Computed values

formula & space group & system & functional & result \\
\hline
ZnGa2SiP4 & I-42m & (102) surface & r2SCAN meta-GGA & specific surface energy 1.0 J m⁻² \\
SrLa$_2$Bi$_3$ & P$\bar{3}$m1, trigonal & - & r²SCAN+rVV10 & ΔH$_f$ -1.1 eV atom⁻¹ \\